Simulation summary

r2SCAN meta-GGA gives SrScHf2N4(0001) surface (space group R-3m) a surface formation energy of 1.17 J/m2.

r2SCAN meta-GGA predicts that the (001) surface of K2Dy2Cu4Sc2S9 (space group C2/m) has a surface formation energy of 0.49 J/m2.